First-principles data

Electron transport in CaSn5Se6 in C2/m was studied in r²SCAN with spin–orbit coupling (remark: The undoped crystal's own electrons and holes change the coefficient by 10 μV/K or more up to 10¹⁹ per cm³ at 600 K and up to 10¹⁹ at 900 K, and the second set's often at heavier doping and lower temperature too. Those values hang on the gap, and on giving electrons and holes the same relaxation time. r2SCAN usually makes a gap too narrow. HSE06 gives these bands a gap of 0.35 eV), where its Seebeck coefficient (1e+18 cm⁻³ doping, 300 K) equals -314 uV/K, its Seebeck coefficient (1e+19 cm⁻³ doping, 300 K) equals -175 uV/K, its Seebeck coefficient (1e+20 cm⁻³ doping, 300 K) equals -85 uV/K and its Seebeck coefficient (1e+21 cm⁻³ doping, 300 K) equals -27 uV/K.